First-principles data

When Cu2InAlS4 in I-42m (-1.5% uniaxial strain along [001]) is calculated with HISS, the calculated smallest direct gap is 2.416 eV, the energy relative to the unstrained cell is 0.789 meV/atom and the uniaxial stress, positive in tension is -0.844 GPa.

When the tantalum rhodium boride TaRh₂B₄ in Immm (ε_[001] = +0.75%, uniaxial) is calculated with SOGGA11, the calculated band gap is 0.0 eV.

We ran HSE on Ta₂Ru intermetallic in P3̄m1 and found that its formation energy is -0.4 eV/atom.

We ran PET-OMat-S (machine-learned potential) on BaEu₄Mg intermetallic in P4/mmm and found that its lowest optical phonon at the zone centre (negative if imaginary) is 33.58 cm⁻¹.

When YSi₂NbO₈ in I4̄ is calculated with GGA-PBEsol, the calculated smallest direct gap is 2.794 eV.

When the indium sulfide InS in Pnnm ((100) biaxial strain, ε = -0.5%) is calculated with optB88-vdW, the energy relative to the unstrained cell is 0.229 meV/atom and the mean in-plane stress, positive in tension is -0.321 GPa.

When GaLu₃C₂F₄ in Cm is calculated with r²SCAN, the formation energy is -2.3 eV/atom.

We ran GFN1-xTB (tight binding) on Pb4CdSe2Te3 in R3m and found that its volume is 28 Å³/atom.

When HfNb₂Al intermetallic in P4/mmm is calculated with PET-OMAD-S (machine-learned potential) (remark: without LO-TO splitting), the highest zone-center phonon frequency is 320 cm-1.

When KBrF2 in P63/mmc is calculated with PET-MAD-S 1.6 (machine-learned potential), the elastic constant C11 is 31.87 GPa, the elastic constant C12 is 13.18 GPa, the elastic constant C13 is 16.26 GPa, the elastic constant C33 is 30.85 GPa and the elastic constant C44 is -3.43 GPa.

When TaRhCo intermetallic in P6₃/mmc is calculated with MACE-MPA-0 (machine-learned potential), the bulk modulus is 280 GPa.

We ran r²SCAN on the scandium sulfide Sc₂S₃ in R3̄ and found that its lattice constant a is 6.424 Å, its lattice constant c is 18.26 Å, its density is 2.842 g/cm³, its mean distance to the nearest neighbour is 2.549 Å, its shortest distance from S to its first shell of neighbours is 2.541 Å and its longest distance from S to its first shell of neighbours is 2.641 Å. Experiment gives Sc2S3 (Fddd) a density of 2.917 g/cm³ (x-ray).